With r2SCAN+rVV10, we obtain for the Cu monomer on Al(111) with a quarter of the first-layer atoms replaced by Ga (remark: the added element's arrangement is assumed) a nearest-neighbor Al distance at the saddle point of the minimum-barrier hop of 2.34 Å, a Δz from the clean surface's topmost atom, at the saddle point of the hop with the lowest activation energy of 1.58 Å and an adatom spin moment magnitude (Hirshfeld) at the lowest-barrier hopping saddle point of 0.00 μ_B.